Crystal & Case & Theory & Remark & Result \\
\hline
0°-aligned WSe2 bilayer undergoing interlayer slip from AbA-BcB to AbA-CaC stacking & atomic planes listed from the bottom, A/B/C for anions and a/b/c for cations & rev-vdW-DF2 & not checked against measurements; sensitive to the choice of valence shells & interlayer binding energy 22.26 meV/Å²; sliding barrier 16.40 meV per unit cell; sliding barrier per area 1.741 meV/Å²; peak interlayer shear stress 463 MPa \\
a free-standing (001) film of 2 cation layers cut from polar orthorhombic (Pca21) Hf0.5Zr0.5O2 & polar axis c, Hf and Zr in alternate planes, with 2 × (O replaced by 2 F) on each face per 26 Å² cell, faces named by its polarization as cut & r2SCAN+rVV10 & not checked against measurements; the film left that phase as it relaxed, and what it became depends on the search & mean bond length of F bound to 2 cations (at the polarization's negative face) 2.11 Å; mean Bader charge of F bound to 2 cations (at the polarization's negative face) -0.74 e; mean bond length of O bound to 3 cations (at the polarization's negative face) 2.07 Å; mean Bader charge of O bound to 3 cations (at the polarization's negative face) -1.28 e \\
the reaction (CH3)3CNH2* → CH3C(CH2)(CH3)NH2* + H* on Ir(111) precovered with 11.6 F per nm² & 1.03 nm² cell & rev-vdW-DF2 & - & C-H distance in the transition state (breaking bond) 1.61 Å; magnitude of the transition state's imaginary frequency (rigid slab) 805 cm-1; net Bader charge on the adsorbate in the transition state 0.66 e; zero-point correction to the forward barrier -0.10 eV \\
neutral Cd atom interacting with a neutral Sb atom in vacuum & lowest electronic state found, head-on collision, vs. center-of-mass energy & scalar-relativistic CCSD(T) & not checked against measurements & distance of closest approach (at 1 eV) 2.342 Å; distance of closest approach (at 3 eV) 2.069 Å; distance of closest approach (at 10 eV) 1.786 Å; distance of closest approach (at 30 eV) 1.520 Å; distance of closest approach (at 100 eV) 1.238 Å; distance of closest approach (at 300 eV) 0.989 Å \\
+2 charge state of a peroxide created by self-trapping of holes in a-In-Ga-O (In-to-Ga ratio of 3 to 1) & averaged over sites at the valence band maximum & DFT (r2SCAN) & a learned potential made the glass; not checked against measurements, and a related check on crystals missed & transition level below conduction band (+2/0) 1.07 eV; transition level above valence band (+2/0) 0.23 eV \\
EtSH adsorbed on chlorinated rutile TiO2(110), with 2.6 terminal Cl and 2.6 bridging Cl per nm² & coverage 0.87 per nm², intact & r2SCAN+rVV10 & - & shortest bond from adsorbate S to surface Ti 2.66 Å; shortest hydrogen bond (S-H···O, from the adsorbate's H to the acceptor) 2.29 Å \\
gas-phase dissociative electron attachment e⁻ + B(OMe)2 → B(OMe) + OCH3⁻ & - & CCSD(T)//ωB97X-D3(BJ) & not checked against measurements & thermochemical threshold energy at 0 K 2.01 eV \\
bulk Si (Fd-3m) containing Tl_Si defects at a site fraction of 1.56% (7.7×10²⁰ cm⁻³) & periodically doped with neutral impurities, r2SCAN cell parameters from before doping, excluding SOC & HSE06 on r2SCAN geometries & this method missed its lab check; the mass is rough, as the band is strongly mixed & optical effective mass of the holes 0.382 m_e; unscreened plasma energy 1.67 eV \\
Bi single atom + V_S(top) + V_S(bottom), nearest pair, in free-standing 1T-PtS2 monolayer & TS for passing through the sheet & r2SCAN+rVV10 & - & distance from the sheet's mid-plane 0.23 Å; Bader charge of Bi 0.99 e; Hirshfeld moment of Bi 0.03 μB; net spin moment 1 μB; shortest Bi-Pt distance 2.55 Å; shortest Bi-S distance 2.58 Å \\
an O vacancy near the interface of SiO2 on the polar faces of 4H-SiC & 1.7 Å into the amorphous SiO2 from interface 2, the C face, (000-1), of 4H-SiC against SiO2, at a site bonded to 2 Si & hybrid DFT (HSE06) & one site in one model & net spin moment (charge state 0) 0.00 μB; shortest distance across the vacancy, Si-Si (charge state 0) 2.67 Å \\
t-phase HfO2 (P42/nmc) with 12.5% B (cation-site basis) and 3.12% compensating O vacancies (O-site basis) & cell and ions relaxed to zero stress, single Hf28B4O62 SQS cell & r2SCAN+rVV10 & not checked against measurements; the tetragonal cell is distorted, and is tetragonal only on average; the cell is held, and may deform if free & mean optical permittivity 4.55 \\
porous organosilicate glass (SiCOH) with two methyl groups to three Si (modelled as Si27C18O45H54) & reaction Si-O + H2O → Si-OH + H-O of one molecule with one Si-O bond, at one 1.63 Å bond picked as typical, with the attacked Si bonded to 3 O and 1 C, and the leaving O to 2 Si at an angle of 133° to the bond & transition-state theory on r2SCAN+rVV10 & not checked against measurements; the glass is a bond-switching model; no tunnelling or back reaction & log10 of the prefactor in s⁻¹ (including the zero-point term, 25 °C) 13.4; log10 of the rate constant in s⁻¹ (once the molecule is beside the bond, 400 °C) -0.8; log10 of the rate per bond in s⁻¹ (in equilibrium with the gas at 1 bar, 400 °C) -5.4; log10 of the prefactor in s⁻¹ (including the zero-point term, 400 °C) 12.3; log10 of the rate constant in s⁻¹ (once the molecule is beside the bond, 900 °C) 4.5; log10 of the rate per bond in s⁻¹ (in equilibrium with the gas at 1 bar, 900 °C) -0.8 \\
a (111) superlattice of perovskite SrTiO3 and CaZrO3 & 1 and 1 cation planes in turn, stress-free, space group Pc, pseudocubic axes a ≤ b ≤ c & r2SCAN+rVV10 & not checked against measurements & lattice constant a 3.947 Å; lattice constant b 3.960 Å; lattice constant c 3.960 Å; volume per formula unit 61.90 Å³; mean bond angle at the anions that join octahedra 155.2 degrees; largest deviation of a cell angle from 90° 0.7 degrees \\
non-crystalline SiO2 with 4.1 surface OH groups per square nanometer & MoF6 adsorbed on a full inhibitor layer of (dimethylamino)trimethylsilane (bound by SiMe3(NMe2) + H* → SiC3H9* + C2H7N; 2.8 per nm²), less one molecule per cell,, supercell area 1.45 nm², p_gas = 10 Pa & transition-state theory on HSE06-D3(BJ)//r2SCAN+rVV10 & not checked against measurements; one patch of a glass that a learned potential made; the slab has a lower form; with estimated vibrations & log10 of the equilibrium fractional coverage by the intact molecule, ignoring reactions (400 °C) -8.9 \\
In-Zn-O in the amorphous phase (In:Zn at. ratio 1:1) & O atom (of a hydroxyl; neighbours Zn at 2.04 Å (which has 4 O), Zn at 2.12 Å (4 O), Zn at 2.21 Å (5 O); H at 0.972 Å; 0.97 Å from the defect) at interstitial H (charge -1; as a hydroxyl; nearest metals Zn at 2.4 Å, Zn at 2.6 Å, Zn at 2.7 Å, Zn at 2.7 Å and Zn at 2.9 Å) & HSE06 ΔSCF on r2SCAN geometries & a learned potential made the glass; it may ionize in a larger cell; metals trap two of the electrons, and in HSE06 such forms are almost never as stable as charge +1; includes a lasting rearrangement of the glass; without the cell's charged background, about 0.2 eV higher per unit of positive charge & core-level O 1s binding-energy shift (relative to its element's mean in the defect-free film) 1.79 eV \\
Mo(HBr)(NH)Br/β-Mo2N(001) (mixed Mo/N termination) & - & rev-vdW-DF2 & this method missed its lab check; the program warned about an electronic state & formation energy (against Mo(s), HBr(g), NH3(g) and H2(g)) -2.18 eV \\